[mBJ] BiI in P21/m: computed difference between the lowest direct gap and the fundamental band gap in mBJ = 0.00 eV
[r²SCAN] CoOsSbO6 in P42nm: maximum local magnetic moment = 2.58 Bohr magnetons, saturation magnetisation μ_0M_s = 0.11 T